Calculated properties

a mean-field microkinetic model on rev-vdW-DF2 (worse than guessing on published processes) predicts that thermally activated ALD of Ir on iridium (111) with an Ir(hexafluoroacetylacetonato)(CO)$_{2}$ half-cycle followed by the SiH(CH$_{3}$)$_{3}$ half-cycle (doses: 10 Pa for 2 s then 100 Pa for 10 s, with 5 s purges, hfac: hexafluoroacetylacetonate) (remark: this model missed its lab check; the model has no sink for the precursor's carbon, so any that stays limits growth; no growth of Ir, with solid SiO2 favoured; that may be false, as this functional puts deposition too far uphill; not yet steady) has a net Ir GPC at 300 °C of 0.0058 atoms/nm².